Computed values

crystal & space group & functional & remark & result \\
\hline
O₇SeTe₂ & Pmn2₁ & r2SCAN+rVV10 & - & Te 5s electron count per atom (filled states) 1.5; centre of gravity of the occupied Te 5s states with respect to the top of the valence band -8.31 eV; Te 5p electron count per atom (filled states) 1.8; centre of gravity of the occupied Te 5p states with respect to the top of the valence band -4.91 eV; Se 4p electron count per atom (filled states) 1.4; centre of gravity of the occupied Se 4p states with respect to the top of the valence band -5.99 eV \\
GaPSSe₃ & P1 & r2SCAN+rVV10 & - & 44 component of the elastic stiffness tensor in Voigt notation 29.7 GPa; 55 component of the elastic stiffness tensor in Voigt notation 31.1 GPa; 66 component of the elastic stiffness tensor in Voigt notation 15.9 GPa; 14 component of the elastic stiffness tensor in Voigt notation 1.6 GPa; 15 component of the elastic stiffness tensor in Voigt notation -3.4 GPa; 16 component of the elastic stiffness tensor in Voigt notation -0.8 GPa \\
CuLuS₂SeSr & Cmcm & DFT-r2SCAN & - & V_zz(Se) -6.10 ×10²¹ V/m²; selenium electric field gradient (EFG) asymmetry parameter 0.23; V_zz(S) 3.67 ×10²¹ V/m²; sulfur electric field gradient (EFG) asymmetry parameter 0.31; modulus of the sulfur nuclear quadrupole coupling e²Qq/h 6.16 MHz; frequency of the uppermost S NQR line 3.13 MHz \\
CoRh2O4 & Fd-3m & DFT-HSE06 & - & calculated bandgap 2.72 eV \\
HIO₃ & P2₁2₁2₁ & r2SCAN+rVV10 & - & modulus of the iodine nuclear quadrupole coupling e²Qq/h 1006 MHz; frequency of the uppermost I NQR line 294 MHz \\
Ir₃MnZn₂ & Cmmm & DFT-r2SCAN & - & N(E_F) with SOC 0.47 per eV per atom; cohesive energy including spin-orbit coupling 4.50 eV per atom \\
CrCs₃Sc₂Se₆ & C2/m & r2SCAN+rVV10 & - & V_zz(Sc) 0.80 ×10²¹ V/m²; scandium electric field gradient (EFG) asymmetry parameter 0.10; modulus of the scandium nuclear quadrupole coupling e²Qq/h 4.27 MHz; frequency of the uppermost Sc NQR line 0.914 MHz; V_zz(Cr) -0.31 ×10²¹ V/m²; chromium electric field gradient (EFG) asymmetry parameter 0.75 \\
Ca3Ni2Ga9 & Immm & DFT-r2SCAN & - & E_form -0.48 eV per atom \\
CuPd₆Zn₂ & Fmmm & DFT-r2SCAN & - & E_form -0.35 eV per atom \\
Pd5TlAs & P4/mmm & DFT-r2SCAN & metallic, and in good metals electrons carry most of the heat & electron thermal conductivity k_e at 300 K (WF law) 51 W/(m K); B/G 2.87; longitudinal wave velocity 4.37 km s⁻¹; S-wave velocity V_S 2.13 km s⁻¹; average elastic wave velocity v_m 2.39 km s⁻¹; characteristic Debye temperature Θ 280 K; minimum lattice thermal conductivity κ_min 0.74 W/(m K) \\
CoNi₃Ti₄ & Pmma & DFT-r2SCAN & - & average Bader volume per Ti atom 10.1 Å^3; average Bader volume per Co atom 16.7 Å^3; average Bader volume per Ni atom 16.6 Å^3 \\
GaGe₂Sc₂ & P4/mbm & DFT-r2SCAN & - & average Bader volume per Sc atom 11.9 Å^3; average Bader volume per Ga atom 21.3 Å^3; average Bader volume per Ge atom 23.6 Å^3 \\
GaMgNi₂ & Fm3̄m & DFT-r2SCAN & - & calculated bandgap 0.00 eV \\
AsCoTi₂ & P2₁/m & DFT-r2SCAN & - & 46 component of the elastic stiffness tensor in Voigt notation 8.0 GPa \\
Br₉CaCd₂Cs₃ & P3̄m1 & r2SCAN+rVV10 & - & Cs 5p electron count per atom (filled states) 6.0; centre of gravity of the occupied Cs 5p states with respect to the top of the valence band -6.49 eV; Cd 4d electron count per atom (filled states) 10; centre of gravity of the occupied Cd 4d states with respect to the top of the valence band -7.15 eV; Br 4p electron count per atom (filled states) 5.7; centre of gravity of the occupied Br 4p states with respect to the top of the valence band -1.11 eV \\
Tl2Ba2AgO6 & C2/m & DFT-r2SCAN & - & ε″ (interband, 3 eV) 2.9; ε″ (interband, 5 eV) 2.0 \\